r²SCAN's bands fitted to HSE06's (with spin-orbit coupling) gives rhombohedral thallium bismuth selenide in R-3m (temperature: 600, bands: hse06, carriers: electrons, doping: 19) an E_g used (HSE06+SOC) of 0.17 eV.
perturbation theory (r²SCAN) gives rhombohedral indium(III) sulfide in R3m (temperature: 300, bands: hse06, carriers: electrons, doping: 19) an electronic contribution to the dielectric constant as entered in AMSET of 5.9.
r²SCAN+U, with independent particles gives trigonal ordered Zr0.8Ti0.2O in P31m (gap: own, wavelength: 365, period: 100, width: 30, height: 150) a refractive index n of the film at 365 nm of 2.06 and a film extinction coefficient at 365 nm of 2.52.
r2SCAN predicts that rocksalt lead(II) selenide has a D_calc of 8.06 g/cm3, a formation energy ΔE_cp relative to the most competing phases of -370 meV atom⁻¹ and a cohesive energy per atom of 3.35 eV/atom. In the lab, PbSe (Fm-3m) shows a density of 8.1 g/cm³ (clausthalite, cubic, single crystal) and a cohesive energy of 523 kJ/mol, or 2.71 eV per atom (heats of formation).
DD-r²SCANH with spin-orbit coupling gives trigonal Cd2YLiTe4 in P3m1 a calculated E_g of 1.3 eV.
PBEsol, with HSE06's band energies gives SrAl2C2 in P-3m1 (carriers: electrons) a mobility of electrons along the most favourable axis, calculated with full matrix elements of 230 cm²/Vs, an ab-plane electron mobility μ_e for tetragonal, trigonal or hexagonal symmetry of 230 cm²/Vs, an electron mobility along [001] (tetragonal) or [0001] (trigonal or hexagonal) of 100 cm²/Vs, a weighted electron mobility μ(m*_DOS/m_e)^(3/2) of 200 cm²/Vs, an electron transport lifetime τ_tr of 40 fs and a magnitude of the Seebeck coefficient at an electron concentration of 10¹⁸ cm⁻³ in that model of 450 μV K⁻¹.
r²SCAN+rVV10 predicts that tetragonal Bi2OS2 in P4/nmm has a phonon thermal conductivity κ_ph in the direction where it is highest, from the Boltzmann equation with r2SCAN at 300 K of 3.89 W m-1 K-1.
r²SCAN+rVV10 predicts that cubic SrBaSi in F-43m has a D_calc of 3.54 g/cm3, a formation energy ΔE_cp relative to the most competing phases of 69 meV atom⁻¹ and a cohesive energy per atom of 3.42 eV/atom.
r²SCAN, for the best-conducting or the mean polarisation predicts that Sn4O7F in Imm2 has a photon energy at which the imaginary part of the interband dielectric function reaches 1 (highest-conductivity polarization or polarization average) of 5.21 eV and a lowest plasmon energy for the electric field along the most conductive direction or averaged over directions of 1.83 eV.
r2SCAN predicts that trigonal OsFe2Te6 in P-31m (temperature: 300) has a lattice thermal conductivity along [001] at 300 K obtained by solving the BTE with r2SCAN force constants of 12.17 W m-1 K-1 and a r2SCAN isotope effect P = (κ_pure − κ_nat)/κ_nat on the lattice thermal conductivity at 300 K of 7.4 %.
r2SCAN predicts that orthorhombic Tb3PSe2 in Immm has an absolute reflectance anisotropy between polarizations at 555 nm of 11 points.
r2SCAN gives tetragonal MgLi2GeTe4 in I-4 an enthalpy of formation of -0.7 eV/atom.
r2SCAN gives beta-lithium orthotantalate an enthalpy of formation of -2.7 eV/atom.
HSE06 predicts that orthorhombic CuLuO3 in Pnma has a lattice thermal conductivity along the a axis at 300 K from the Boltzmann transport equation with HSE06 of 4.02 W m-1 K-1, a κ_L along b at 300 K (BTE, HSE06) of 9.67 W m-1 K-1, a κ_L,c (300 K, BTE, HSE06) of 5.51 W m-1 K-1, a phonon mean free path at 50% cumulative lattice thermal conductivity at 300 K (BTE, HSE06) of 24.7 nm, a Tr(κ_L)/3 of the isotope-pure crystal at 300 K from the phonon Boltzmann equation with HSE06 of 6.45 W m-1 K-1 and a τ_4ph⁻¹/τ_tot⁻¹ for heat-carrying phonons at T = 300 K (HSE06, Boltzmann equation) of 5.8 %.
TASK gives GeSi2As3 in Cmc21 a calculated difference between the minimum direct gap and the fundamental gap with the TASK functional of 0.62 eV.
r²SCAN, for the best-conducting or the mean polarisation predicts that Na2TlW2Mo2O12 in Pmma has a lowest plasmon energy for the electric field along the most conductive direction or averaged over directions of 2.06 eV.